Computed values

Q: What does r2SCAN give for SbGaN2 in P-3m1 (on the lattice of AlGaN2)?
A: The DOS within ~0.4 eV of E_F is 0.136 states/eV per atom, the shear modulus (VRH average) is 143.9 GPa, the VRH Young's modulus is 400.2 GPa, the second-order elastic constant C11 is 805.5 GPa, the second-order elastic constant C12 is 480.8 GPa and the second-order elastic constant C13 is 535.6 GPa.

Task: estimate the PBEsol result for Mg8Pd2Ag4SnSi in C2/m (at 6 GPa).
Answer: DOS within ~0.4 eV of E_F 0.276 states/eV per atom

Q: What does PBEsol give for Mo2VTe4 in P-1?
A: The DOS within ~0.4 eV of E_F is 0.672 states/eV per atom and the largest atomic spin magnetic moment is 1.677 μB.

Q: What does PBEsol give for Fe5PdNi6 in Cmmm (-3% uniaxial strain along [100])?
A: The DOS within ~0.4 eV of E_F is 0.895 states/eV per atom, the degree of spin polarisation around E_F is -41.09 %, the largest atomic spin magnetic moment is 2.708 μB, the ΔE vs. the undeformed cell is 4.496 meV atom⁻¹ and the longitudinal stress in uniaxial tension (+) or compression (−) is -3.754 GPa.